Calculations on an In atom (bonded to 5 O; 3.60 Å from the defect) at an O vacancy (charge 0; the missing O was bonded to 1 In, 1 Ga and 1 Zn; nearest metals Ga at 1.5 Å, Zn at 1.7 Å, In at 2.3 Å, Zn at 3.0 Å and Zn at 3.2 Å) in low-density non-crystalline InGaZnO$_4$ (mass density 5.24 g/cm³) with r2SCAN meta-GGA (remark: such values missed their lab check, which had only other elements; a learned potential made the glass; the structure isn't a minimum in HSE06) yield a quadrupole coupling C_Q of ¹¹⁵In of -168 MHz and a field-gradient asymmetry η of 0.89.